Computed values

A surface Si atom (bonded to 3 Si, and to In of the adsorbate; 0.2 Å below the adsorbate-free surface's top heavy atom; one of 2 alike) beside intact adsorbed InCl3 on bare Si(100), with buckled dimers (p(2×2)) (coverage 0.85 per nm²) was studied in r2SCAN ΔSCF on r2SCAN+rVV10 geometries (remark: its lab check passed, but had no case like this; partly dissociated, with a bond stretched by over 18%; at best metastable, as a reacted form is lower), where its Si 2p3/2 BE (vs. E_vac of the adsorbate-free surface, one-point calibration to experiment) equals 104.14 eV, its ΔE_B(Si 2p3/2) relative to the substrate line equals -0.11 eV, its Si 2p3/2 CLS in the initial-state approximation, relative to the substrate peak equals 0.13 eV and its Si 2p3/2 XPS shift due to final-state effects, measured from the substrate's own peak equals -0.24 eV.